Simulation summary

* α-cristobalite SiO₂(101) slab bearing 4.9 single silanols (≡Si-OH) per square nanometer of surface, band of the Hf-O stretch of O bonded to Hf and In (mixed with the motion of the slab's own bonds; one mode per cell) at the reacting site after the step Hf-O-H* + InMe3 → Hf-O-InMe2* + CH4 (earlier: HfCl4 binds at O-H and loses Cl as HCl, then H2O replaces the grafted group's Cl with OH, releasing HCl (three times)), cell area 1.6 nm²: r²SCAN+rVV10 (remark: the product may have lower forms) average bond length for the stretching mode 1.942 Å, bond-projected interatomic force constant in Cartesian coordinates 19.0 eV/Å²